Computed values

* alpha-Al₂O₃ (R-3c), Al vacancy complexed with Si substituting for Al, charge 0, C3 symmetry: HSE06 at r2SCAN's lattice average Si–O bond length over 3 bonds to the defect Si 1.757 Å
* β-Ga2O3 (C2/m), Be on Ga's site next to interstitial Li, in its lowest form at each charge: HSE06 (remark: the supercell may bias an open shell's anisotropy; not checked against measurements) CTL (+1/0) referenced to the valence band edge, cell volume changed hydrostatically by -1.5% 0.515 eV, CTL (+1/0) referenced to the valence band edge, cell volume changed hydrostatically by +1.5% 0.542 eV, defect level E(+1/0) − Ev, (001) biaxial strain of -2% 0.587 eV, defect level E(+1/0) − Ev, (001) biaxial strain of +2% 0.401 eV, Fermi level above EV at which the stable charge state changes between +1 and 0, at -1% strain under uniaxial stress along [100] 0.546 eV, Fermi level above EV at which the stable charge state changes between +1 and 0, at +1% strain under uniaxial stress along [100] 0.513 eV